Computed values

Task: estimate the PBEsol result for perovskite SrZrO3 with 2 Gd for Sr and 1 Sr vacancy in 8 formula units (lowest arrangement found, stress-free, space group Pm, pseudocubic axes a ≤ b ≤ c) (remark: not checked against measurements; includes local shifts around the defects).
Answer: mean Zr polar displacement ⟨ua⟩ 0.039 angstrom, mean Zr polar displacement along the b axis 0.000 angstrom and site-averaged Zr polar displacement δc 0.041 angstrom